PET-OMat-S (machine-learned potential) run on magnesium scandium sulfide (MgSc2S4) in Fd-3m, cubic, initial structure: Fd-3m finished: energy relative to the I41/amd structure = 0.000 meV/atom
LDA run on hcp rubidium (remark: doubtful: it includes the strain energy of another functional's geometry) finished: energy relative to the I41/amd structure = -54.58 meV/atom